First-principles data

formula & space group & method & remark & heat of formation [eV per atom] \\
\hline
rhombohedral Zn2MgBa & R3m & TM & doubtful: it includes the strain energy of another functional's geometry & -0.1 \\
rhombohedral AlIn4PSb4 & R3m & DFT (r2SCAN) & - & -0.3 \\
tetragonal GaAlCo4Fe2 & P4/nmm & DFT (r2SCAN) & - & -0.3 \\
monoclinic Hg9PbMg2S6Te6 & Cm & DFT (r2SCAN) & - & -0.3 \\
monoclinic ZrZnCu2Se3Te & Cm & DFT (PBEsol) & - & -0.5 \\
tetragonal In2AgMnTe4 & I-42m & GAM & - & -0.2 \\
tetragonal CuCrZr & P4/nmm & DFT (r2SCAN) & not the ground state; doubtful & 0.3 \\
NiZnAs & Pmn21 & MS1 & doubtful: it includes the strain energy of another functional's geometry & -0.2 \\
tetragonal AlGa4Co5 & P4/mmm & PET-OMat-S (machine-learned potential) & - & -0.3 \\
tetragonal Ga5Cu3Ru & I-4m2 & PET-OMat-S (machine-learned potential) & - & 0.0 \\
hexagonal Pb3BaO4 & P-62c & hybrid DFT (HSE06) & doubtful: it includes the strain energy of another functional's geometry & -1.5 \\
hexagonal Hg2SnF6 & P-62m & SevenNet-0 (machine-learned potential) & - & -1.7 \\
cubic GeHfO3 & Pm-3m & RPA@r²SCAN & - & -2.2 \\
cubic Ba3SiO & Pm-3m & DFT-LDA & - & -1.5 \\
trigonal Sn2TiZr2Se10 & P3m1 & MACE-MPA-0 (machine-learned potential) & doubtful: it includes the strain energy of another functional's geometry & -0.9 \\
tetragonal TiHfS4 & I-4 & DFT (PBEsol) & - & -1.1 \\